Ti3Si (space group P42/n), partner: Zn(0001) / DFT-PBEsol / Wad on Zn(0001) (PBEsol): 3.08 J/m2 / wetting ratio with the zinc (0001) surface calculated using the PBEsol functional: 3.19
HfZrSi (space group Fmmm), partner: Zn(0001) / DFT-PBEsol / Wad on Zn(0001) (PBEsol): 2.99 J/m2 / wetting ratio with the zinc (0001) surface calculated using the PBEsol functional: 3.09